Ba3MgTa2O9 in P63/mmc by DFT-HSE06 → computed band gap 5.18 eV
Ti₄CN in Imma by DFT-PBEsol → volume 12.6 Å³/atom
Sn₃RhSr₃ in C2/m by r2SCAN+rVV10 → bulk modulus 47 GPa
Rb2BaOsO6 in R-3 by DFT-r2SCAN → bulk modulus 63 GPa
Sn₂ZrO₆ in P3̄1m by DFT-r2SCAN → volume 12.2 Å³/atom
Zr₃YN₄ in C2/m by DFT-r2SCAN → volume 12.6 Å³/atom
SnCdAg₂Te₄ in I4̄2m by the study of doping limits (r2SCAN+rVV10, against HSE06's band edges) → n-type doping limit below the conduction-band bottom 0.13 eV, p-type doping limit above the valence-band top 0.07 eV
LaTl₂Cl₅ in Pnma by DFT-HSE06 → net moment 0.00 μB/atom
CuGeAsS in R3m by r2SCANh → energy of formation -0.29 eV/atom
AuMgTm in P6̄2m by DFT-r2SCAN (remark: 4f moments left out) → net moment 0.00 μB/atom
Mo₃Ta₂ in I4/mmm, (105) slab by DFT-r2SCAN → surface energy 2.99 J/m2
InBiS in C2/m by r2SCAN, over all directions → mean electron mass 0.16 m_e